Calculated properties

Crystal & Symmetry & Case & Theory & Remark & Result \\
\hline
VGeSi & I4mm & - & DFT-LDA & - & N(EF) 0.402 states/eV per atom; mean magnitude of the group velocity on the Fermi surface 5.086 10⁵ m/s \\
BaSrNb2O6 & P4/mmm & -0.75% biaxial strain in the (001) plane & DFT (PBEsol) & - & N(EF) 0.254 states/eV per atom; average in-plane stress (tensile positive) -2.936 GPa \\
PdNiSi2 & Pmn21 & +2% biaxial strain in the (010) plane & DFT (PBE) & - & N(EF) 0.297 states/eV per atom; average in-plane stress (tensile positive) 4.796 GPa \\
A15 Mo3Si & Pm-3n & - & r2SCAN meta-GGA & doubtful & N(EF) 0.475 states/eV per atom \\
GeSb & P4/mmm & - & PW91 & - & N(EF) 0.525 states/eV per atom; mean magnitude of the group velocity on the Fermi surface 11.96 10⁵ m/s \\
TiCu & P-6m2 & - & DFT (PBEsol) & - & N(EF) 1.100 states/eV per atom; mean magnitude of the group velocity on the Fermi surface 2.935 10⁵ m/s \\
TaMoSe3S & P3m1 & - & PBE+D3(BJ) & - & N(EF) 0.516 states/eV per atom \\
ordered PtSi0.25Ge0.75 & R3 & lattice fixed to that of Ni4SiGe3 & DFT (PBE) & - & N(EF) 0.249 states/eV per atom \\
GaSe & P63/mmc & - & DFT-LDA & - & N(EF) 0.381 states/eV per atom; mean magnitude of the group velocity on the Fermi surface 6.985 10⁵ m/s \\
hcp Al & P63/mmc & - & DFT (PBE) & - & N(EF) 0.423 states/eV per atom; ΔE vs. FCC 33.29 meV per atom \\
Cu & - & +2% uniaxial strain parallel to [111] & PW91 & - & N(EF) 0.296 states/eV per atom; mean magnitude of the group velocity on the Fermi surface 11.23 10⁵ m/s; ΔE vs. the undeformed cell 2.463 meV per atom; applied uniaxial stress (σ > 0 for tension) 4.190 GPa \\
Mo4HgPb & C2/m & - & vdW-DF-C09 & - & N(EF) 0.683 states/eV per atom \\
MgSc2NbO6 & R32 & - & DFT (PBEsol) & - & N(EF) 0.414 states/eV per atom \\
SrPd5 & P6/mmm & lattice fixed to that of SrCu5 & DFT (PBE) & doubtful & N(EF) 0.728 states/eV per atom \\
rock-salt NbC & Fm-3m & - & revPBE & - & N(EF) 0.367 states/eV per atom; mean magnitude of the group velocity on the Fermi surface 8.155 10⁵ m/s \\
ZrCo2 & Fd-3m & lattice fixed to that of TiCo2 & DFT (PBEsol) & - & N(EF) 1.072 states/eV per atom \\
CoNi3Ge4 & R3 & on the lattice of CoNi3Si4 & AM05 & - & N(EF) 0.382 states/eV per atom \\
ordered Ta0.75Nb0.25C & Pm-3m & +0.8% equibiaxial strain in (001) & DFT (PBE) & - & N(EF) 0.351 states/eV per atom; ΔE vs. the undeformed cell 2.628 meV per atom; average in-plane stress (tensile positive) 4.915 GPa \\
MgAg2In & Fm-3m & - & DFT-LDA & - & N(EF) 0.198 states/eV per atom; mean magnitude of the group velocity on the Fermi surface 14.27 10⁵ m/s \\
PtNiGeSi & Pmn21 & - & DFT (PBEsol) & - & N(EF) 0.287 states/eV per atom \\
ordered Sn0.25Si0.25Ge0.5 & P3m1 & - & rVV10 & - & N(EF) 0.115 states/eV per atom \\
Bi2SbS3 & P-3m1 & pressure: 1.5 GPa & PBE+D3(BJ) & doubtful & N(EF) 0.500 states/eV per atom \\
simple cubic Sb & - & pressure: 1.5 GPa & DFT (PBE) & - & N(EF) 0.477 states/eV per atom; mean magnitude of the group velocity on the Fermi surface 16.11 10⁵ m/s \\
Cs2CrCl4 & I4/mmm & +1% equibiaxial strain in (001) & DFT (PBE) & - & N(EF) 0.127 states/eV per atom; spin polarization near the Fermi level 100 %; maximum local spin moment 4.130 Bohr magnetons; ΔE vs. the undeformed cell 0.661 meV per atom; average in-plane stress (tensile positive) 0.372 GPa \\